Computed values

According to hybrid DFT (HSE06), the Hg_Ag defect in Pd5AgP (space group P4/mmm) (1 in every 4 substituted) has a ΔE_sub of -0.79 eV.
At the r²SCAN+rVV10 level, the As_Sb defect (next to 1 Co, 1 Rh and 2 Sb) in RhCo3Sb12 (space group R-3) (1 in every 24 substituted) (remark: doubtful: it includes the strain energy of another functional's geometry) shows a ΔE_sub of 0.06 eV.
According to MACE-MPA-0 (machine-learned potential), the Hg_Ag defect (5-fold site) in Ag6SiSO8 (space group I41/amd) (1 in every 12 substituted) has a ΔE_sub of 0.09 eV.
At the MS1 level, the Ag_V defect (6-fold site) in V3B2 (space group P4/mbm) (1 in every 18 substituted) (remark: doubtful: it includes the strain energy of another functional's geometry) shows a ΔE_sub of 4.50 eV.
According to PET-MAD-S 1.6 (machine-learned potential), Zn substituting for In in Ba2InGa3Ge4 (space group P-4m2) (1 in 4) has a ΔE_sub of -0.35 eV.
According to DFT (r2SCAN), the Co_Pt defect in PtZn3 (space group Pm-3m) (1 in every 8 substituted) has a ΔE_sub of 1.76 eV.
According to WC, the Pb_Ag defect in AgCu4Al3 (space group Pmma) (1 in every 4 substituted) (remark: doubtful: it includes the strain energy of another functional's geometry) has a ΔE_sub of 1.90 eV.
At the hybrid DFT (HSE06) level, the Cl_Br defect (next to 1 Bi) in vacancy-ordered layered perovskite Cs3Bi2Br9 (1 in every 18 substituted) (remark: doubtful: it includes the strain energy of another functional's geometry) shows a ΔE_sub of -0.27 eV.